Relaxed structures from a DFT study of CH3O adsorbed on Rh(211) precovered with 1.7 (MeCp) per nm²

They can include metastable forms and reference structures, such as a clean host or a free molecule. Learned potentials proposed many of the starting structures, and made any amorphous part.

A slab (C19H24ORh120), relaxed in rev-vdW-DF2 with the first 60 atoms held:
164
Lattice="13.4753 0 0 -2.6951 13.2031 0 0 0 25" pbc="T T F"
Rh 6.738 0 6
Rh -0.27 1.32 6
Rh 6.199 2.641 6
Rh -0.808 3.961 6
Rh 5.66 5.281 6
Rh -1.347 6.601 6
Rh 5.121 7.922 6
Rh -1.887 9.242 6
Rh 4.582 10.562 6
Rh -2.426 11.883 6
Rh 2.156 0.44 6.778
Rh 8.624 1.76 6.778
Rh 1.617 3.081 6.778
Rh 8.085 4.401 6.778
Rh 1.078 5.721 6.778
Rh 7.546 7.042 6.778
Rh 0.539 8.362 6.778
Rh 7.007 9.682 6.778
Rh 0 11.002 6.778
Rh 6.468 12.323 6.778
Rh 11.05 0.88 7.556
Rh 4.043 2.2 7.556
Rh 10.511 3.521 7.556
Rh 3.504 4.841 7.556
Rh 9.972 6.161 7.556
Rh 2.965 7.482 7.556
Rh 9.433 8.802 7.556
Rh 2.426 10.122 7.556
Rh 8.894 11.443 7.556
Rh 1.887 12.763 7.556
Rh 0 0 8.334
Rh 6.468 1.32 8.334
Rh -0.539 2.641 8.334
Rh 5.929 3.961 8.334
Rh -1.078 5.281 8.334
Rh 5.39 6.601 8.334
Rh -1.617 7.922 8.334
Rh 4.851 9.242 8.334
Rh -2.156 10.562 8.334
Rh 4.312 11.883 8.334
Rh 8.894 0.44 9.112
Rh 1.887 1.76 9.112
Rh 8.355 3.081 9.112
Rh 1.347 4.401 9.112
Rh 7.816 5.721 9.112
Rh 0.808 7.042 9.112
Rh 7.277 8.362 9.112
Rh 0.27 9.682 9.112
Rh 6.738 11.002 9.112
Rh -0.269 12.323 9.112
Rh 4.312 0.88 9.89
Rh 10.78 2.2 9.89
Rh 3.773 3.521 9.89
Rh 10.241 4.841 9.89
Rh 3.234 6.161 9.89
Rh 9.702 7.482 9.89
Rh 2.695 8.802 9.89
Rh 9.163 10.122 9.89
Rh 2.156 11.443 9.89
Rh 8.624 12.763 9.89
Rh 11.571 9.241 10.641
Rh 11.041 11.891 10.642
Rh 13.191 1.319 10.659
Rh 6.189 2.636 10.657
Rh 12.654 3.956 10.662
Rh 5.643 5.271 10.656
Rh 12.106 6.59 10.653
Rh 5.096 7.923 10.668
Rh 4.563 10.563 10.686
Rh 4.024 13.2 10.678
Rh 2.13 0.451 11.425
Rh 8.611 1.764 11.405
Rh 1.606 3.061 11.414
Rh 8.077 4.387 11.407
Rh 1.061 5.708 11.394
Rh 7.514 7.029 11.394
Rh 0.509 8.352 11.397
Rh 6.965 9.674 11.404
Rh -0.032 11.009 11.403
Rh 6.432 12.321 11.405
Rh 11.05 0.893 12.195
Rh 4.045 2.201 12.187
Rh 10.514 3.527 12.193
Rh 3.511 4.824 12.194
Rh 9.97 6.162 12.221
Rh 2.973 7.479 12.182
Rh 9.425 8.798 12.159
Rh 2.432 10.126 12.169
Rh 8.881 11.431 12.193
Rh 1.897 12.782 12.2
Rh 13.46 0.014 13.024
Rh 6.477 1.337 13.019
Rh -0.533 2.649 13.032
Rh 5.936 3.959 13.033
Rh 12.389 5.271 13.024
Rh 5.38 6.585 13.015
Rh 11.847 7.906 13.007
Rh 11.296 10.568 12.999
Rh 4.292 11.9 13.24
Rh 4.846 9.21 13.287
Rh 8.907 0.442 13.668
Rh 1.312 4.421 13.68
Rh 7.796 5.741 13.675
Rh 0.757 7.027 13.701
Rh 7.27 8.331 13.684
Rh 0.189 9.655 13.69
Rh 6.728 10.987 13.731
Rh -0.328 12.3 13.684
Rh 8.297 3.084 13.819
Rh 1.83 1.75 13.858
Rh 3.15 6.158 14.406
Rh 2.54 8.781 14.434
Rh 9.162 10.15 14.45
Rh 2 11.367 14.407
Rh 8.604 12.734 14.409
Rh 4.254 0.859 14.452
Rh 10.722 2.175 14.481
Rh 3.706 3.533 14.464
Rh 10.171 4.841 14.471
Rh 9.695 7.491 14.453
C 5.664 10.803 15.501
C 4.542 11.78 15.45
C 5.033 9.451 15.556
H 6.833 8.217 15.831
H 4.715 12.812 15.779
C 2.015 1.766 16.04
C 8.393 3.134 15.97
O 9.761 8.907 15.986
H -1.643 9.284 16.004
C 3.624 9.644 15.99
C 3.329 11.096 15.963
H 5.285 7.362 16.109
H 7.347 2.955 16.246
C 5.794 8.332 16.22
H 6.471 10.995 16.236
H 0.264 0.506 16.302
C 3.118 0.794 16.273
C 9.429 2.116 16.25
H -0.069 2.248 16.281
C 2.636 3.099 16.28
C 9.036 4.437 16.271
H 9.189 1.089 16.528
C 4.338 1.504 16.541
C 4.037 2.937 16.549
C 0.649 1.489 16.619
C 10.656 2.778 16.581
H 2.037 3.954 16.6
C 10.421 4.226 16.598
H 8.465 5.319 16.57
H 0.215 12.972 16.587
C 10.969 9.209 16.689
H 3.255 9.039 16.834
H 2.769 11.548 16.797
H 12.352 5.135 16.912
H 5.23 1.082 17.007
H 4.683 3.682 17.016
H 11.488 2.316 17.113
H 10.973 6.213 17.217
H 10.844 10.169 17.218
C 11.329 5.179 17.316
H 5.91 8.557 17.299
H 11.161 8.413 17.429
H 0.697 1.509 17.726
H 11.378 4.927 18.391

A slab (C19H24ORh120), relaxed in rev-vdW-DF2 with the first 60 atoms held:
164
Lattice="13.4753 0 0 -2.6951 13.2031 0 0 0 25" pbc="T T F"
Rh 6.738 0 6
Rh -0.27 1.32 6
Rh 6.199 2.641 6
Rh -0.808 3.961 6
Rh 5.66 5.281 6
Rh -1.347 6.601 6
Rh 5.121 7.922 6
Rh -1.887 9.242 6
Rh 4.582 10.562 6
Rh -2.426 11.883 6
Rh 2.156 0.44 6.778
Rh 8.624 1.76 6.778
Rh 1.617 3.081 6.778
Rh 8.085 4.401 6.778
Rh 1.078 5.721 6.778
Rh 7.546 7.042 6.778
Rh 0.539 8.362 6.778
Rh 7.007 9.682 6.778
Rh 0 11.002 6.778
Rh 6.468 12.323 6.778
Rh 11.05 0.88 7.556
Rh 4.043 2.2 7.556
Rh 10.511 3.521 7.556
Rh 3.504 4.841 7.556
Rh 9.972 6.161 7.556
Rh 2.965 7.482 7.556
Rh 9.433 8.802 7.556
Rh 2.426 10.122 7.556
Rh 8.894 11.443 7.556
Rh 1.887 12.763 7.556
Rh 0 0 8.334
Rh 6.468 1.32 8.334
Rh -0.539 2.641 8.334
Rh 5.929 3.961 8.334
Rh -1.078 5.281 8.334
Rh 5.39 6.601 8.334
Rh -1.617 7.922 8.334
Rh 4.851 9.242 8.334
Rh -2.156 10.562 8.334
Rh 4.312 11.883 8.334
Rh 8.894 0.44 9.112
Rh 1.887 1.76 9.112
Rh 8.355 3.081 9.112
Rh 1.347 4.401 9.112
Rh 7.816 5.721 9.112
Rh 0.808 7.042 9.112
Rh 7.277 8.362 9.112
Rh 0.27 9.682 9.112
Rh 6.738 11.002 9.112
Rh -0.269 12.323 9.112
Rh 4.312 0.88 9.89
Rh 10.78 2.2 9.89
Rh 3.773 3.521 9.89
Rh 10.241 4.841 9.89
Rh 3.234 6.161 9.89
Rh 9.702 7.482 9.89
Rh 2.695 8.802 9.89
Rh 9.163 10.122 9.89
Rh 2.156 11.443 9.89
Rh 8.624 12.763 9.89
Rh 13.192 1.316 10.654
Rh 6.182 2.635 10.665
Rh 12.645 3.959 10.661
Rh 5.649 5.277 10.651
Rh 12.111 6.602 10.665
Rh 5.1 7.92 10.663
Rh 11.575 9.24 10.662
Rh 4.564 10.563 10.664
Rh 11.035 11.878 10.663
Rh 4.027 13.2 10.659
Rh 2.14 0.427 11.395
Rh 8.6 1.746 11.435
Rh 1.592 3.077 11.39
Rh 8.06 4.397 11.426
Rh 1.058 5.729 11.391
Rh 7.524 7.024 11.413
Rh 0.525 8.37 11.415
Rh 6.987 9.678 11.395
Rh -0.02 10.985 11.418
Rh 6.449 12.341 11.419
Rh 11.047 0.883 12.181
Rh 4.037 2.216 12.208
Rh 10.504 3.528 12.212
Rh 3.503 4.849 12.169
Rh 9.975 6.159 12.189
Rh 2.969 7.485 12.236
Rh 9.442 8.793 12.194
Rh 2.426 10.116 12.197
Rh 8.894 11.459 12.191
Rh 1.891 12.755 12.196
Rh 13.47 0.017 13.032
Rh 6.456 1.308 13.034
Rh 12.933 2.64 13.031
Rh 5.917 3.964 13.03
Rh 12.391 5.283 13.037
Rh 5.381 6.606 13.024
Rh -1.609 7.922 13.034
Rh 4.842 9.245 13.031
Rh -2.158 10.565 13.041
Rh 4.313 11.88 13.017
Rh 1.86 1.768 13.691
Rh 8.327 3.071 13.671
Rh 1.298 4.385 13.674
Rh 0.795 7.009 13.677
Rh 7.245 8.38 13.674
Rh 6.716 10.969 13.666
Rh -0.299 12.35 13.678
Rh 7.754 5.727 13.813
Rh 0.217 9.677 13.834
Rh 8.841 0.413 13.903
Rh 4.243 0.897 14.412
Rh 10.78 2.183 14.435
Rh 9.111 10.109 14.397
Rh 3.714 3.49 14.461
Rh 10.169 4.839 14.472
Rh 3.198 6.125 14.453
Rh 9.632 7.495 14.468
Rh 2.626 8.773 14.492
Rh 2.097 11.459 14.463
Rh 8.586 12.714 14.47
C 8.787 1.073 16.039
O 3.464 4.803 16.044
C 7.865 5.819 15.961
C 0.385 9.752 15.997
C 6.145 12.847 15.991
H 5.283 12.187 16.101
H 7.87 1.644 16.195
C 8.919 4.823 16.248
H 6.827 5.623 16.238
C 10.139 1.586 16.349
H 0.347 6.879 16.294
C 8.476 7.133 16.258
C 1.441 8.754 16.324
H -0.655 9.558 16.282
C 0.982 11.079 16.268
C 7.526 12.435 16.318
C 11.012 0.416 16.533
H 8.677 3.804 16.547
H 7.882 8.003 16.546
C 10.137 5.512 16.566
C 9.861 6.955 16.594
C 2.66 9.473 16.583
C 2.375 10.907 16.568
H 0.382 11.945 16.553
H 7.755 11.459 16.751
H 12.943 1.298 16.919
H 5.311 4.308 16.895
C 1.092 7.415 16.911
H 10.282 2.472 16.978
H 1.97 6.762 17.006
H 3.014 11.65 17.046
C 4.427 4.939 17.084
H 11.005 5.075 17.065
H 11.769 7.804 17.107
H 3.538 9.046 17.073
H 4.749 5.99 17.18
H 10.417 8.964 17.157
H 10.182 12.743 17.174
C 12.31 0.476 17.283
C 10.708 7.923 17.363
H 0.654 7.558 17.918
H 3.963 4.619 18.034
H 12.12 0.641 18.36
H 10.606 7.743 18.45

A slab (C19H24ORh120), relaxed in rev-vdW-DF2 with the first 60 atoms held:
164
Lattice="13.4753 0 0 -2.6951 13.2031 0 0 0 25" pbc="T T F"
Rh 6.738 0 6
Rh -0.27 1.32 6
Rh 6.199 2.641 6
Rh -0.808 3.961 6
Rh 5.66 5.281 6
Rh -1.347 6.601 6
Rh 5.121 7.922 6
Rh -1.887 9.242 6
Rh 4.582 10.562 6
Rh -2.426 11.883 6
Rh 2.156 0.44 6.778
Rh 8.624 1.76 6.778
Rh 1.617 3.081 6.778
Rh 8.085 4.401 6.778
Rh 1.078 5.721 6.778
Rh 7.546 7.042 6.778
Rh 0.539 8.362 6.778
Rh 7.007 9.682 6.778
Rh 0 11.002 6.778
Rh 6.468 12.323 6.778
Rh 11.05 0.88 7.556
Rh 4.043 2.2 7.556
Rh 10.511 3.521 7.556
Rh 3.504 4.841 7.556
Rh 9.972 6.161 7.556
Rh 2.965 7.482 7.556
Rh 9.433 8.802 7.556
Rh 2.426 10.122 7.556
Rh 8.894 11.443 7.556
Rh 1.887 12.763 7.556
Rh 0 0 8.334
Rh 6.468 1.32 8.334
Rh -0.539 2.641 8.334
Rh 5.929 3.961 8.334
Rh -1.078 5.281 8.334
Rh 5.39 6.601 8.334
Rh -1.617 7.922 8.334
Rh 4.851 9.242 8.334
Rh -2.156 10.562 8.334
Rh 4.312 11.883 8.334
Rh 8.894 0.44 9.112
Rh 1.887 1.76 9.112
Rh 8.355 3.081 9.112
Rh 1.347 4.401 9.112
Rh 7.816 5.721 9.112
Rh 0.808 7.042 9.112
Rh 7.277 8.362 9.112
Rh 0.27 9.682 9.112
Rh 6.738 11.002 9.112
Rh -0.269 12.323 9.112
Rh 4.312 0.88 9.89
Rh 10.78 2.2 9.89
Rh 3.773 3.521 9.89
Rh 10.241 4.841 9.89
Rh 3.234 6.161 9.89
Rh 9.702 7.482 9.89
Rh 2.695 8.802 9.89
Rh 9.163 10.122 9.89
Rh 2.156 11.443 9.89
Rh 8.624 12.763 9.89
Rh 13.185 1.317 10.656
Rh 6.18 2.641 10.662
Rh 12.648 3.963 10.663
Rh 5.646 5.281 10.662
Rh 12.114 6.602 10.663
Rh 5.111 7.914 10.66
Rh 11.572 9.234 10.67
Rh 4.562 10.557 10.659
Rh 11.04 11.879 10.651
Rh 4.024 13.199 10.657
Rh 2.133 0.419 11.418
Rh 8.608 1.766 11.388
Rh 1.586 3.075 11.4
Rh 8.06 4.409 11.419
Rh 1.059 5.74 11.422
Rh 7.537 7.029 11.418
Rh 0.527 8.351 11.428
Rh 6.987 9.666 11.396
Rh -0.023 11.001 11.43
Rh 6.45 12.316 11.381
Rh 11.049 0.863 12.21
Rh 4.049 2.191 12.19
Rh 10.511 3.538 12.203
Rh 3.503 4.857 12.191
Rh 9.969 6.169 12.197
Rh 2.966 7.484 12.184
Rh 9.437 8.81 12.239
Rh 2.424 10.128 12.208
Rh 8.899 11.434 12.172
Rh 1.885 12.76 12.185
Rh 6.475 1.311 13.027
Rh 12.919 2.641 13.03
Rh 5.923 3.965 13.04
Rh 12.39 5.286 13.023
Rh 5.392 6.612 13.04
Rh -1.617 7.915 13.028
Rh 4.846 9.248 13.031
Rh -2.158 10.567 13.022
Rh 4.311 11.891 13.036
Rh 10.773 13.201 13.019
Rh 8.872 0.428 13.686
Rh 1.855 1.774 13.676
Rh 8.338 3.049 13.672
Rh 1.323 4.364 13.668
Rh 7.247 8.388 13.681
Rh 0.248 9.678 13.674
Rh 6.685 11.006 13.672
Rh 7.761 5.705 13.831
Rh 0.755 7.018 13.902
Rh -0.332 12.331 13.857
Rh 10.73 2.156 14.414
Rh 3.719 3.507 14.396
Rh 2.696 8.783 14.436
Rh 4.255 0.9 14.455
Rh 10.168 4.801 14.492
Rh 3.19 6.111 14.477
Rh 9.639 7.484 14.471
Rh 9.1 10.138 14.458
Rh 2.09 11.439 14.461
Rh 8.559 12.764 14.467
C 7.917 5.746 15.993
C 0.733 6.254 15.986
C 0.699 7.685 16.035
C -0.186 12.428 16.033
H -0.136 5.605 16.096
O 8.867 11.454 16.054
H -0.211 8.269 16.188
C 3.171 0.537 16.274
H 7.857 2.896 16.278
C 8.978 4.752 16.315
H 6.879 5.535 16.279
C 2.108 5.825 16.317
C 8.51 7.075 16.269
C 2.055 8.181 16.349
H -1.961 11.205 16.308
C 0.887 11.426 16.26
H -2.278 12.947 16.302
C 2.912 6.999 16.538
H 6.865 11.016 16.537
C 2.126 12.093 16.547
C 4.565 0.33 16.551
H 2.597 1.41 16.589
C 10.193 5.474 16.587
C 9.903 6.907 16.575
H 7.907 7.94 16.551
H 0.635 10.415 16.576
C -1.556 12.18 16.617
H 2.324 4.844 16.746
H 9.503 2.743 16.947
C 8.626 3.406 16.884
H 4.87 7.824 16.919
H 5.239 1.056 17.006
H 2.206 9.063 16.983
C 7.837 11.237 17.015
H 3.003 11.643 17.016
H 11.062 5.046 17.091
H 10.54 7.652 17.054
H 4.727 6.08 17.253
C 4.199 7.043 17.308
H 7.731 12.14 17.639
H 8.123 10.387 17.661
H -1.498 12.195 17.724
H 8.217 3.533 17.905
H 3.999 7.264 18.372

A slab (C19H24ORh120), relaxed in rev-vdW-DF2 with the first 60 atoms held:
164
Lattice="13.4753 0 0 -2.6951 13.2031 0 0 0 25" pbc="T T F"
Rh 6.738 0 6
Rh -0.27 1.32 6
Rh 6.199 2.641 6
Rh -0.808 3.961 6
Rh 5.66 5.281 6
Rh -1.347 6.601 6
Rh 5.121 7.922 6
Rh -1.887 9.242 6
Rh 4.582 10.562 6
Rh -2.426 11.883 6
Rh 2.156 0.44 6.778
Rh 8.624 1.76 6.778
Rh 1.617 3.081 6.778
Rh 8.085 4.401 6.778
Rh 1.078 5.721 6.778
Rh 7.546 7.042 6.778
Rh 0.539 8.362 6.778
Rh 7.007 9.682 6.778
Rh 0 11.002 6.778
Rh 6.468 12.323 6.778
Rh 11.05 0.88 7.556
Rh 4.043 2.2 7.556
Rh 10.511 3.521 7.556
Rh 3.504 4.841 7.556
Rh 9.972 6.161 7.556
Rh 2.965 7.482 7.556
Rh 9.433 8.802 7.556
Rh 2.426 10.122 7.556
Rh 8.894 11.443 7.556
Rh 1.887 12.763 7.556
Rh 0 0 8.334
Rh 6.468 1.32 8.334
Rh -0.539 2.641 8.334
Rh 5.929 3.961 8.334
Rh -1.078 5.281 8.334
Rh 5.39 6.601 8.334
Rh -1.617 7.922 8.334
Rh 4.851 9.242 8.334
Rh -2.156 10.562 8.334
Rh 4.312 11.883 8.334
Rh 8.894 0.44 9.112
Rh 1.887 1.76 9.112
Rh 8.355 3.081 9.112
Rh 1.347 4.401 9.112
Rh 7.816 5.721 9.112
Rh 0.808 7.042 9.112
Rh 7.277 8.362 9.112
Rh 0.27 9.682 9.112
Rh 6.738 11.002 9.112
Rh -0.269 12.323 9.112
Rh 4.312 0.88 9.89
Rh 10.78 2.2 9.89
Rh 3.773 3.521 9.89
Rh 10.241 4.841 9.89
Rh 3.234 6.161 9.89
Rh 9.702 7.482 9.89
Rh 2.695 8.802 9.89
Rh 9.163 10.122 9.89
Rh 2.156 11.443 9.89
Rh 8.624 12.763 9.89
Rh 6.185 2.637 10.648
Rh 13.186 1.317 10.659
Rh 12.648 3.963 10.664
Rh 5.636 5.288 10.663
Rh 12.114 6.6 10.662
Rh 5.106 7.92 10.663
Rh 11.579 9.238 10.661
Rh 4.567 10.557 10.666
Rh 11.03 11.879 10.66
Rh 4.028 13.194 10.65
Rh 2.136 0.436 11.384
Rh 8.602 1.74 11.418
Rh 1.597 3.088 11.39
Rh 8.054 4.397 11.401
Rh 1.056 5.726 11.423
Rh 7.526 7.061 11.424
Rh 0.527 8.347 11.415
Rh 6.994 9.672 11.426
Rh -0.019 10.991 11.397
Rh 6.446 12.319 11.428
Rh 11.047 0.876 12.187
Rh 4.039 2.211 12.172
Rh 10.518 3.511 12.19
Rh 3.506 4.84 12.246
Rh 9.971 6.177 12.192
Rh 2.965 7.472 12.2
Rh 9.434 8.807 12.185
Rh 2.435 10.112 12.198
Rh 8.894 11.449 12.21
Rh 1.884 12.775 12.199
Rh 0.001 0.004 13.039
Rh 6.462 1.315 13.007
Rh -0.537 2.634 13.032
Rh 5.916 3.963 13.01
Rh 12.394 5.287 13.043
Rh 5.381 6.604 13.027
Rh 11.854 7.936 13.036
Rh 4.85 9.232 13.023
Rh -2.158 10.576 13.031
Rh 4.308 11.884 13.031
Rh 1.847 1.744 13.681
Rh 8.323 3.096 13.675
Rh 1.333 4.36 13.679
Rh 7.794 5.684 13.669
Rh 0.243 9.714 13.678
Rh 6.712 10.995 13.672
Rh -0.288 12.338 13.691
Rh 8.824 0.447 13.846
Rh 0.747 7.051 13.82
Rh 7.222 8.338 13.9
Rh 4.283 0.847 14.449
Rh 10.188 4.827 14.397
Rh 9.161 10.104 14.438
Rh 2.094 11.464 14.409
Rh 10.713 2.217 14.459
Rh 3.743 3.487 14.472
Rh 3.139 6.128 14.505
Rh 9.656 7.433 14.478
Rh 2.635 8.817 14.467
Rh 8.547 12.758 14.465
C 8.936 0.537 16.02
O 4.388 2.195 16.005
C 0.857 7.164 15.976
C 7.192 7.569 15.983
C 7.155 9 16.03
H 6.323 6.919 16.092
H 0.676 4.324 16.219
H 6.243 9.582 16.182
H 6.853 1.08 16.313
C 9.597 1.85 16.265
C 1.87 6.13 16.304
H -0.191 6.992 16.252
C 8.567 7.144 16.315
C 1.497 8.468 16.263
C 8.51 9.5 16.346
H 4.452 12.532 16.271
C 7.317 12.74 16.252
C 9.368 8.319 16.538
C 11.247 0.206 16.553
C 7.563 0.292 16.606
C 10.987 1.646 16.556
H 9.018 2.724 16.572
C 3.112 6.797 16.596
C 2.88 8.242 16.577
H 0.927 9.353 16.551
H 7.066 11.726 16.562
H 8.785 6.164 16.745
C 1.439 4.804 16.859
H 11.327 9.141 16.926
H 2.597 1.715 17
H 11.654 2.372 17.023
H 2.282 4.113 16.965
H 8.656 10.382 16.981
H 9.424 12.96 17.03
H 3.952 6.335 17.119
H 3.545 8.96 17.059
C 3.67 1.888 17.195
H 11.175 7.399 17.272
C 10.651 8.365 17.316
H 4.099 0.979 17.649
H 7.628 0.277 17.712
H 3.783 2.723 17.909
H 0.983 4.957 17.857
H 10.446 8.595 18.377
